First-principles data

* MoWZr₂S₈ (Pmm2, orthorhombic), P_S (next to 2 Mo and 1 Zr), 1 in 16: HSE06+D3(BJ) average DOS within approximately ±0.4 eV of the Fermi level 0.259 states/eV per atom
* GaPd₂La (P6₃/mmc, hexagonal), (101̄0) surface plane, 7.6 Å film: hybrid DFT (HSE06) work function Φ 3.3 eV
* GaNaK₂H₆ (Fm3̄m, cubic): DFT (LDA) (remark: doubtful: it includes the strain energy of another functional's geometry) formation energy referenced to the Fm3̄m phases of K₃GaH₆ and Na₃GaH₆ -84.87 meV per atom
* Rh₂Mo (Cmcm, orthorhombic), neutral V_Rh (next to 6 Mo and 6 Rh), 36-atom cell: DFT (r2SCAN) average DOS within approximately ±0.4 eV of the Fermi level 0.766 states/eV per atom
* TaTi2Sn2Se10 (P3m1), As substituting for Se (site 9 of 10), 1 in 30: r2SCAN+D3(BJ)-ATM+SOC average DOS within approximately ±0.4 eV of the Fermi level 0.347 states/eV per atom
* B₄AsP₃ (P4̄3m, cubic): DFT-PBEsol Vickers hardness predicted by an empirical model 23.12 GPa, aggregate compressional wave velocity VP 10.03 km s⁻¹, polycrystalline transverse sound velocity 6.487 km s⁻¹, θD from the mean sound velocity 924.6 K
* Ga19Sn2P15Sb6 (Cm), close pair: SevenNet-l3i5+D3(BJ) (machine-learned potential) E(pair) − E(isolated defects) 0.118 eV
* Zr₃Hf₂C₂N₃ (R3m, rhombohedral), P_C (next to 3 Hf and 3 Zr), 1 in 8: vdW-DF-cx (remark: doubtful: it includes the strain energy of another functional's geometry) substitution energy 1.2 eV
* GeSiC (P1), neutral Ge vacancy (site 1 of 4), 48-atom cell: DFT-PBEsol average DOS within approximately ±0.4 eV of the Fermi level 0.163 states/eV per atom
* MoW₂TaN₄ (P6̄m2, hexagonal), (112̄0) surface plane, 7.1 Å film: hybrid DFT (HSE06) average DOS within approximately ±0.2 eV of the Fermi level 0.373 states/eV per atom
* LaThPt4Si4 (C2/m), Al substituting for Si (site 2 of 2), 1 in 12: MS-PBEl (remark: doubtful: it includes the strain energy of another functional's geometry) substitution energy -0.2 eV
* TiPt4S3Se7 (P3m1), neutral Se vacancy (site 1 of 7), 45-atom cell, from the pure elements: HSE06+D3(BJ) (remark: doubtful: it includes the strain energy of another functional's geometry) formation enthalpy 2.4 eV